beta-silicon nitride (P63/m, no. 176), nitrogen vacancy defect, Wyckoff 2c, x = 1/3, y = 2/3, z = 0.25, under growth conditions that most favour this defect by r2SCAN with HSE06 band edges (remark: further charges may be stable) -> formation energy with Fermi level at valence band top (charge +1) 0.68 eV, formation energy with Fermi level at valence band top (charge 0) 3.55 eV, formation energy with Fermi level at valence band top (charge -1) 6.88 eV, formation energy with Fermi level at valence band top (charge -2) 12.20 eV, formation energy with Fermi level at valence band top (charge -3) 17.72 eV
(110) cubic antiperovskite Sr3PbO surface, terminated by a half-occupied layer of Sr over SrPbO by r2SCAN+rVV10 -> outer atoms move out from slab middle (Sr) -0.38 Å
WMo3Se8 (P-6m2, no. 187), molybdenum vacancy defect, Wyckoff site 2h, x = 1/3, y = 2/3, z = 0.25, optimal growth conditions for forming this defect by r2SCAN+rVV10 with HSE06 band edges (remark: further charges may be stable) -> formation energy with Fermi level in mid gap 3.50 eV
sphalerite (zinc sulfide), iron atom occupying a zinc lattice site, optimal growth conditions for forming the defect by r2SCAN with HSE06 band edges -> formation energy with Fermi level at valence band top (charge +1) -0.83 eV, formation energy with Fermi level at valence band top (charge 0) 0.26 eV, formation energy with Fermi level at valence band top (charge -1) 3.14 eV